First-principles data

formula; symmetry; case; theory; remark; result; expt.
ordered Hf₀.₅Zr₀.₂₅Ti₀.₂₅N; Cm; -; PET-MAD-S 1.6 (machine-learned potential); -; "VRH shear modulus G 135.4 GPa; Hill Young's modulus E_H 337.6 GPa; Hill-averaged Poisson ratio 0.247; longitudinal acoustic velocity (polycrystalline average) 6.298 km/s; polycrystalline shear wave velocity 3.652 km/s; Θ_D (elastic) 537.9 K"; -
KTaO3; Pm-3m; -; LDA; -; calculated bandgap energy 1.99 eV; band gap 3.5 eV (perovskite)
Ta₃Nb₄P₇; C2/m; -; PBEsol; -; DOS within ~0.4 eV of E_F 0.437 states/eV per atom; -
NiAl₃; R3̄m; +1.5% [0001] uniaxial strain; PBEsol; -; "DOS within ~0.2 eV of E_F 0.340 states/eV per atom; average band velocity magnitude at E_F 6.616 10⁵ m/s"; -
Pd₃AuSn₂; P3̄m1; -1% [11̄00] uniaxial strain; PET-OMat-S (machine-learned potential); -; mean atomic volume 17.8 Å^3/atom; -
ordered In₁.₅Al₀.₅O₃; R3; (101̄0)-plane biaxial strain: +2.4%, cell clamped out of plane; PBE; doubtful; "harmonic mean of the directional hole effective masses 1.655 mₑ; energy relative to the unstrained structure 13.82 meV atom⁻¹"; -
RbCuO; I4/mmm; -; mBJ; -; average electron effective mass 0.55 mₑ; -
In₂SSe₂; P3̄m1; -; HSE06; -; calculated bandgap energy 0.75 eV; -
ordered Sn₀.₆₂₅Si₀.₃₇₅; P3m1; -; SevenNet-l3i5 (machine-learned potential); -; "second-order elastic constant C44 13.58 GPa; Hill-averaged Poisson ratio 0.360; empirically predicted hardness H_V 2.413 GPa; longitudinal acoustic velocity (polycrystalline average) 3.917 km/s; polycrystalline shear wave velocity 1.833 km/s; Θ_D (elastic) 198.7 K"; -
K₂HF; P4/mmm; under biaxial strain of +2% in the (110) plane; r2SCAN; -; mean atomic volume 20.8 Å^3/atom; -
Ba2TiPbO6; Amm2; -; LAK; -; average electron effective mass 0.45 mₑ; -
Hg₃S₂Se; Imm2; -; revPBE; -; mean atomic volume 29.2 Å^3/atom; -